HSE06 gives a defect pair of a Zr-on-Hf substitution and a Ti-on-Hf substitution in HfO₂ (space group Pca2₁, no. 29) (charge +1, spin 1/2, about C1 symmetry, nucleus: Hf with 7 O at 2.09 to 2.23 Å, 2.14 Å from the atom with the most spin) (remark: hardly checked against measurements for such a metal; a lower, rearranged state exists; the electron may be partly the host's own; the isotropic part lacks core polarization) an isotropic component of the ¹⁷⁷Hf hyperfine tensor of -17.5 MHz and a dipolar ¹⁷⁷Hf hyperfine coupling constant T (A∥ = a_iso + 2T) of -0.57 MHz.

DD-PBE0 on HSE06 geometries gives Al on Hf's site next to Y on Hf's site in HfZrO4 (space group Pc) (polar orthorhombic phase, Hf and Zr in alternate (001) planes, charge -1, spin 1/2, about C1 symmetry, nucleus: Hf with 7 O at 2.06 to 2.22 Å, 3.63 Å from the atom with the most spin) (remark: this charge is never the stable one; the isotropic part lacks core polarization) an isotropic component of the ¹⁷⁷Hf hyperfine tensor of -8.25 MHz and a dipolar ¹⁷⁷Hf hyperfine coupling constant T (A∥ = a_iso + 2T) of 0.29 MHz.